Simulation summary

r2SCAN+D3(BJ)-ATM run on monoclinic In5Ga3Te4Se4 in Cm, sheet, 1-layer finished: directionally averaged hole effective mass (harmonic mean) = 0.800 m₀
v2-sregTM run on Nb2Ti3C5 in C2/m, (100) surface, 13.3 Å film finished: vacuum work function = 3.95 eV
PBEsol run on monoclinic In2Al6AsPSb6 in Cm finished: enthalpy of mixing ΔH_mix from the Pm end members InAl3AsSb3 and InAl3PSb3 = 0.126 meV/atom
PBEsol run on CrRuFeGe in R3m, neutral Ru vacancy, 32-atom cell (remark: doubtful: the moment doesn't fit the electron count, so bands are partly filled on this k-mesh) finished: net spin magnetic moment per cell = 0.612 μ_B, largest local magnetic moment (spin contribution) = 2.003 μ_B
PBEsol run on trigonal GaAl2P3 in P3m1, neutral point defect V_P (next to 1 Al and 3 Ga), supercell of 24 atoms (remark: doubtful: the moment doesn't fit the electron count, so bands are partly filled on this k-mesh) finished: net spin magnetic moment per cell = 0.554 μ_B, largest local magnetic moment (spin contribution) = 0.049 μ_B
PBEsol+DMFT run on trigonal La3CoGa3Ge2 in P31m, neutral point defect Ga_La, supercell of 27 atoms finished: largest persistent d-electron local moment in the paramagnet = 0.317 μ_B, highest instantaneous on-site magnetic moment of the d electrons = 1.492 μ_B
PET-OMAD-S (machine-learned potential) run on (11-20)-oriented trigonal CaMg5As4 surface in P-3m1, d_slab = 6.4 Å finished: surface energy γ = 0.85 J/m²
LDA run on (11-20)-oriented trigonal Au2Cu2Sn3Bi surface in P3m1, d_slab = 4.3 Å finished: vacuum work function = 4.53 eV
r²SCAN run on Sc4CSe3 in Cmmm finished: unit cell dimension a = 7.583 Å, length of lattice vector b = 10.62 Å, lattice parameter c = 3.666 Å, density = 4.822 g/cm³, average nearest-neighbor distance = 2.493 Å, average distance d_avg from Se to the 6 nearest atoms = 2.751 Å
mBEEF run on (100)-oriented monoclinic K2CdSnS4 surface in C2, d_slab = 10.6 Å (remark: doubtful: it includes the strain energy of another functional's geometry) finished: surface energy γ = 0.29 J/m²
SG4 run on CaAuBi in Cmc21, neutral Au vacancy, 24-atom cell (remark: doubtful: the average over energy may be far from the value at the Fermi level itself, and can even change the other way) finished: near-Fermi-level density of states (DOS, window half-width ≈ 0.4 eV) = 0.173 states/eV per atom
rMS-RPBEl run on BaGa5, (10-10) film, thickness ≈ 8 Å (remark: doubtful) finished: near-Fermi-level density of states (DOS, window half-width ≈ 0.2 eV) = 0.282 states/eV per atom
LDA run on monoclinic Sc4BiTe2Se in P2/m, point defect Cl_Se, site fraction 1/4 finished: near-Fermi-level density of states (DOS, window half-width ≈ 0.4 eV) = 0.602 states/eV per atom
HSE06 run on tetragonal K2Na2SeTe in P4mm, point defect Ag_Na, site fraction 1/8 finished: unit cell dimension a = 4.871 Å, lattice parameter c = 7.986 Å, average of the 4 shortest interatomic distances from the doping site = 2.944 Å, relative change in volume per atom = -1.682 %
r2SCAN+D3(BJ) run on VSiC2 in P3m1, neutral C vacancy (site 4 of 6), 48-atom cell, from the pure elements (remark: doubtful: it includes the strain energy of another functional's geometry) finished: energy of formation = 2.67 eV
AM05 run on tetragonal Ru5Co3Ge2Si6 in P4mm, point defect Ni_Si (site 4 of 6), 16.7% Ni substitution (remark: doubtful) finished: net spin magnetic moment per cell = 1.026 μ_B
HSE06 run on monoclinic Ca2Ta2O7 in C2/m, point defect Nb_Ta, site fraction 1/6 finished: theoretical widest band gap in the vicinity of the Fermi level = 6.002 eV, theoretical electronic gap between occupied and empty levels = 6.002 eV
r²SCAN run on Ag2ZnSiS4 in Pc, Cl substituting for S (site 2 of 4), 1 in 16 finished: theoretical widest band gap in the vicinity of the Fermi level = 1.819 eV, theoretical electronic gap between occupied and empty levels = 0.000 eV; vs experiment: undoped Ag2ZnSiS4 (monoclinic, Pc): band gap 3.28 eV (direct)
r²SCAN run on cubic BaSr2O in Fd-3m finished: unit cell dimension a = 11.14 Å
HSE06 run on tetragonal TaNb4CN4 in I4mm finished: theoretical VBM–CBM gap = 0.00 eV
LDA run on hexagonal Sc3Ir2CoSn3 in P-62m, neutral point defect Sn_Ir, supercell of 27 atoms finished: spin polarisation near the Fermi level = -0.85 %, net spin magnetic moment per cell = 0.261 μ_B, largest local magnetic moment (spin contribution) = 0.136 μ_B
MS-B86bl run on (001)-oriented orthorhombic Sc2ZrN3 surface in Immm, d_slab = 9.5 Å finished: near-Fermi-level density of states (DOS, window half-width ≈ 0.2 eV) = 0.300 states/eV per atom
HSEsol run on tetragonal Hf2CrIn in P4/mmm, neutral point defect O_i, supercell of 32 atoms finished: near-Fermi-level density of states (DOS, window half-width ≈ 0.4 eV) = 0.412 states/eV per atom
HSE06 run on trigonal Ca3Al3Si2NbO14 in P321, point defect In_Al, site fraction 1/6 finished: theoretical widest band gap in the vicinity of the Fermi level = 5.423 eV, theoretical electronic gap between occupied and empty levels = 5.423 eV
SCAN+rVV10 run on tetragonal MgHf2Pd9 in P4/mmm, neutral point defect V_Pd (site 3 of 4), vs. pure elements, 24 atoms/cell (remark: doubtful: it includes the strain energy of another functional's geometry) finished: energy of formation = 2.29 eV
PBEsol run on AlB2-type TaB2 in P6/mmm, point defect Ti_Ta, site fraction 1/8 finished: energy of substitution = -1.54 eV
PBEsol run on Au5CuSn6 in P-31m finished: frequency of the lowest Γ-point optical mode (negative values denote imaginary frequencies) = 36.55 1/cm
HSE06 run on (001)-oriented monoclinic Sr2Sc2O5 surface in C2/m, d_slab = 11.1 Å finished: VBM depth below vacuum = 6.20 eV
PBEsol+SOC run on (010)-oriented orthorhombic InAl2AsSb2 surface in Imm2, d_slab = 19.4 Å finished: VBM depth below vacuum = 4.78 eV
r²SCAN run on CaYPS in R3m finished: bulk modulus K = 70 GPa
HSE06 run on Ba3CaGa3 in P63/mmc, neutral Ca vacancy, 42-atom cell finished: near-Fermi-level density of states (DOS, window half-width ≈ 0.4 eV) = 0.509 states/eV per atom
HSE06 run on tetragonal TaW3GeSi7 in P4mm finished: near-Fermi-level density of states (DOS, window half-width ≈ 0.4 eV) = 0.197 states/eV per atom, Hill shear modulus = 170.7 GPa, Young's modulus (Voigt–Reuss–Hill average) = 408.4 GPa, single-crystal elastic constant C11 = 487.1 GPa, single-crystal elastic constant C12 = 59.08 GPa, single-crystal elastic constant C13 = 99.76 GPa